First-principles data

| Crystal | System | Theory | Mode 1 harmonic frequency (3 modes sorted low to high) [cm-1] | Mode 2 harmonic frequency (3 modes sorted low to high) [cm-1] | Mode 3 harmonic frequency (3 modes sorted low to high) [cm-1] |
|---|---|---|---|---|---|
| gaseous SO2⁻ | doublet, anion of: sulfur dioxide | ωB97X-D3(BJ) | 472 | 1048 | 1148 |